Calculated properties

| Compound | Symmetry | System | Method | Remark | Electron effective mass [m_e] | experimental value |
|---|---|---|---|---|---|---|
| KLaTi$_2$O$_6$ | Pmm2, orthorhombic | - | r²SCAN | doubtful | 0.75 | - |
| SnS2 | Fd-3m | +2.25% biaxial strain in the (001) plane | PBE+D3(BJ) | - | 0.42 | - |
| In$_3$GaAlN$_5$ | R3m, rhombohedral | - | r²SCAN | - | 0.09 | - |
| GeBr$_4$ | P-43m, cubic | +4.5% (001) biaxial strain, out-of-plane dimension fixed | DFT-LDA | - | 0.42 | - |
| defect chalcopyrite ZnGa2S4 | I-4 | -1% biaxial strain in the (001) plane | GGA-PBEsol | - | 0.21 | - |
| SiO$_2$ | P6$_3$22, hexagonal | -1.2% equibiaxial strain in (0001) | revPBE | - | 4.48 | SiO2 (amorphous): electron mass = 0.5 m_e (film, tunnelling effective mass, thermally grown thin oxide, Fowler-Nordheim tunnelling) |
| CsKH$_6$HfO$_6$ | R3, rhombohedral | - | GGA-PBE | doubtful: it relaxed to a cell whose proportions differ from the given one's by over 8% | 0.46 | - |
| ZrO$_2$ | Pca2$_1$, orthorhombic | - | GGA-PBEsol | doubtful | 1.80 | - |
| Ga3AlPAs3 | R3m | -1% biaxial strain in the (0001) plane | GGA-PBEsol | - | 0.07 | - |
| HfGeSi$_2$O$_8$ | Immm, orthorhombic | - | RPBE | - | 0.32 | - |
| Mo$_2$S$_3$Te | Imm2, orthorhombic | - | PBE+D3(BJ) | - | 0.63 | - |
| MgGeO$_2$ | C2/m, monoclinic | - | GLLB-SC | doubtful: the k-points may have missed a band edge, or a crossing of bands | 0.60 | - |